tetragonal ZnNi<sub>5</sub>Te (No. 123)
functional: r²SCAN
width of the hyperbolic frequency range: 0.00 eV
mean interband ε″ (800–2500 nm): 77

tetragonal Cu<sub>3</sub>BiBa<sub>2</sub>O<sub>6</sub> (No. 123)
functional: r²SCAN
enthalpy of formation: -1.6 eV per atom

monoclinic PbTl<sub>2</sub>Rb<sub>2</sub>Cl<sub>6</sub> (No. 12)
functional: r2SCAN+rVV10 shifted to the HSE06 gap
direct optical absorption onset E<sub>onset</sub> at 1 μm⁻¹: 4.30 eV
calculated E<sub>onset</sub> − E<sub>g</sub>: 0.13 eV
direct optical absorption onset E<sub>onset</sub> at 10 μm⁻¹: 4.61 eV
direct contribution to the absorption coefficient at 589 nm: 0.00 per μm
limiting efficiency of a 0.5-micrometre-thick solar cell based on the direct absorption spectrum: 0.0 %

rhombohedral Al<sub>7</sub>Ag<sub>2</sub>CaSr<sub>2</sub> (No. 166)
functional: r²SCAN
enthalpy of formation: -0.3 eV per atom